First-principles data

We ran r2SCAN on HSE06 geometries on the H–Al complex (H_i–Al_Ti) in anatase O2Ti [I41/amd] (charge +1, spin 1/2, about Cs symmetry, nucleus: Ti with 6 O at 1.85 to 2.08 Å, 2.08 Å from the atom with the most spin) (remark: a lower, rearranged state exists) and found that its ⁴⁷Ti QCC is 19.5 MHz and its net unpaired spin inside the atomic Voronoi polyhedron is -0.024 electrons.